With HSE06, we obtain for interstitial hydrogen close to the interface between Al$_2$O$_3$ and GaN(0001) (5.1 Å into the GaN from interface 2, the N face, (000-1), of GaN against Al2O3, bonded to 1 N at charge +1, bonded to 3 Ga at charge -1) (remark: one site in one model; one charge is only metastable; this method missed its lab check; includes rebonding) an optical (vertical) defect level for charge 0 → +1, referenced to the valence band edge of GaN of 0.01 eV, a reorganization energy in the final charge state, q = 0 → +1 of 3.94 eV and a ΔQ between the relaxed geometries of charge states +1 and 0 of 7.9 amu^½ Å. With B3LYP-D4/C-PCM, we obtain for the second transition state in the aqueous cleavage of the Ge-Ge bond of Ge(GeH3)(OH)2-GeH3 (a cluster model of germanium) by F⁻ with NH4⁺ (3 further explicit waters, etchant at 1 mol/L, its parts already together, associative path; at this point: Ge-Ge breaks) a Ge-Ge bond distance (bond to the leaving group) of 3.447 Å and a magnitude of the imaginary vibrational frequency of 66 cm-1. With ωB97M-V//r2SCAN+rVV10, we obtain for the reaction O-Mo(NtBu)2(NMe2)* + H → O-Mo(NtBu)2* + HNMe2 (ligand's removal by a hydrogen atom; following O-H* + Mo(NtBu)2(NMe2)2 → O-Mo(NtBu)2(NMe2)* + HNMe2; the grafted Mo is bonded to one O of the surface) on SiO$_2$(101) surface (α-cristobalite) bearing 4.9 OH/nm² as single silanols (1.63 nm² cell) (remark: not checked against measurements; the surface has already gained unpaired spins) an adsorption energy before reaction, E(adsorbed) − E(separated) of -0.91 eV. With LAK on r2SCAN geometries, we obtain for an O atom (bonded to 1 In and 2 Ga; 3.93 Å from the defect) at interstitial H (charge -1; as a hydroxyl; nearest metals Zn at 2.5 Å, Zn at 2.5 Å, Zn at 2.5 Å, Ga at 3.2 Å and Ga at 3.2 Å) in amorphous phase of In-Ga-Zn-O with 1:2:1 cation stoichiometry (remark: such values missed their lab check; a learned potential made the glass; metals trap two of the electrons, and in HSE06 such forms are almost never as stable as charge +1; includes a lasting rearrangement of the glass) a ¹⁷O C_Q of 5.27 MHz. Calculations on N2H4 adsorbed on Mo(110), with half a layer of O in threefold hollows (2×1) (coverage 0.89 per nm², intact) with rev-vdW-DF2 (remark: not checked against measurements) yield a binding energy to the surface (negative if bound) of -1.59 eV. Calculations on Y-substituted wurtzite AlN (8.33% cation-site substitution) ((0001) film at 0% biaxial strain, one quasi-random Al44Y4N48 cell, single domain) with LDA (remark: not checked against measurements) yield an elastic stiffness constant C$_{11}$ of 349 GPa, an elastic stiffness constant C$_{12}$ of 146 GPa, an elastic stiffness constant C$_{13}$ of 121 GPa, an elastic stiffness constant C$_{33}$ of 315 GPa and an elastic stiffness constant C$_{44}$ of 104 GPa. Calculations on a 5-atom ruthenium nucleus on clean WC(0001) (W-terminated) (unreacted with the surface) with PBEsol (remark: the same calculation in r2SCAN+rVV10 missed its lab check) yield an energy of the heaped or upright form less the flat-lying form of 2.91 eV. Calculations on a C substitutional next to a N interstitial defect in Si (in its lowest form at each charge) with DD-r2SCAN yield a relaxation volume in charge state 0 of -20.2 Å³, a min. slope of formation energy vs. (001) biaxial tensile strain across orientational variants of the defect, charge 0 of 64 meV/%, a (dE_f/dε_∥)_max over orientations, (001) biaxial strain, tension positive, q = 0 of 344 meV/%, a rate of change of the formation energy with uniaxial-stress tensile strain along [110], q = 0, lowest value over orientations of 14 meV/% and a maximum ∂E$_{form}$/∂ε over orientations, uniaxial tension along [110] with lateral relaxation, charge state 0 of 225 meV/%.